1. beta-ZrBaF₆, Zr-on-Ba antisite defect (Zr_Ba): r²SCAN with HSE06 band edges number of unpaired electrons (q = +3) 1, number of unpaired electrons (q = +2) 0.00, number of unpaired electrons (q = +1) 1, number of unpaired electrons (q = 0) 2
2. Be₁₇Nb₂ [No. 166], (101̄1) face, Be termination above 4 Be: r2SCAN work function 4.71 eV